First-principles data

TiMoN<sub>2</sub> (P6<sub>3</sub>/mmc, #194), temperature: 300 | DFT-r2SCAN (remark: without scattering by electrons; metallic, and in good metals electrons carry most of the heat; the lattice part leaves out scattering by electrons, so may be too high) | lattice thermal conductivity in its best direction at 300 K by the Boltzmann equation in r2SCAN: 7.68 W/(m K) | mean lattice thermal conductivity with one isotope of each element at 300 K by the Boltzmann equation in r2SCAN: 7.46 W/(m K) | lattice thermal conductivity along a at 300 K by the Boltzmann equation in r2SCAN: 7.68 W/(m K) | lattice thermal conductivity along b at 300 K by the Boltzmann equation in r2SCAN: 7.68 W/(m K) | lattice thermal conductivity along c at 300 K by the Boltzmann equation in r2SCAN: 5.56 W/(m K)
LiCu<sub>3</sub>Ge (P2<sub>1</sub>/m, #11) | DFT-r2SCAN | density: 7.33 g/cm³ | energy above competing phases: 42 meV/atom | cohesive energy: 3.53 eV/atom | states at Fermi level: 0.24 per eV per atom
Zn3GaAlO6 (R3m) | DFT-r2SCAN | magnetic moment: 0.0 μB/atom
ordered In<sub>1.5</sub>Ga<sub>0.5</sub>O<sub>3</sub> (Ia-3, #206) | r2SCAN+rVV10 | formation energy: -1.9 eV/atom
Y<sub>4</sub>As<sub>3</sub> (R-3m, #166) | r2SCAN+D4 | shear modulus: 36 GPa | Young's modulus: 91 GPa
Mg<sub>30</sub>CdCoO<sub>32</sub> (P4/mmm, #123) | r2SCAN+U (remark: the magnetic order is undecided) | largest atomic moment: 2.61 μB | magnetisation: 0.06 T | lead of parallel spins over the best other order: 0.0 meV per magnetic atom
η-Mo<sub>3</sub>Fe<sub>3</sub>N (Fd-3m, #227) | DFT-r2SCAN | formation energy: -0.1 eV/atom
LiSnP (R-3m, #166) | Boltzmann equation in the hybrid HSE06 | share of the lattice thermal conductivity that is tunnelling between modes at 300 K by the Boltzmann equation in HSE06: 3.82 % | mean width of the phonons, as a share of their frequency, at 300 K by the Boltzmann equation in HSE06: 2.71 %
ordered Mg<sub>0.5</sub>Zn<sub>0.5</sub>O (Pmc2<sub>1</sub>, #26) | DFT-HSE06 | magnetic moment: 0.0 μB/atom
Sc<sub>3</sub>Mo<sub>4</sub> (I4/mmm, #139) | DFT-PBEsol | magnetic moment: 0.0 μB/atom
BaNi<sub>2</sub>F<sub>6</sub> (Pnma, #62) | r2SCAN+U | shear modulus: 30 GPa | Young's modulus: 79 GPa
Cu<sub>2</sub>BeGeS<sub>4</sub> (I-4, #82), temperature: 600, bands: hse06, carriers: holes, doping: 19 | AMSET without the carriers' screening of phonons (r2SCAN's bands fitted to HSE06's, with spin-orbit coupling) | Seebeck coefficient with 10¹⁹ holes per cm³ at 600 K by AMSET: 439 μV/K | peak power factor with holes at 600 K by AMSET: 22.9 μW/(cm K²) | peak power factor with holes at 600 K by AMSET along the best axis: 24.2 μW/(cm K²) | ratio of the best axis's peak power factor with holes at 600 K by AMSET to the worst axis's at that doping: 1.1 | peak figure of merit with holes at 600 K for an assumed lattice: 0.69
Ni<sub>3</sub>Zn (Pm-3m, #221) | DFT-r2SCAN | formation energy: -0.1 eV/atom
ErCu3S3 (R-3), (11-26)-oriented surface | DFT-r2SCAN | surface energy: 0.5 J/m2
Zn<sub>3</sub>V<sub>2</sub>O<sub>8</sub> (Cmce, #64) | DFT-r2SCAN | static dielectric constant: 13
Mg<sub>2</sub>ZnO<sub>3</sub> (P-3m1, #164), temperature: 300 | DFT-HSE06 | lattice thermal conductivity in its best direction at 300 K by the Boltzmann equation in HSE06: 13.74 W/(m K) | mean lattice thermal conductivity with one isotope of each element at 300 K by the Boltzmann equation in HSE06: 12.52 W/(m K) | share of the heat-carrying phonons' scattering that is by four-phonon collisions at 300 K by the Boltzmann equation in HSE06: 9.1 % | free path beyond which half of the heat is carried at 300 K by the Boltzmann equation in HSE06: 12.9 nm | lattice thermal conductivity along a at 300 K by the Boltzmann equation in HSE06: 13.74 W/(m K) | lattice thermal conductivity along b at 300 K by the Boltzmann equation in HSE06: 13.74 W/(m K)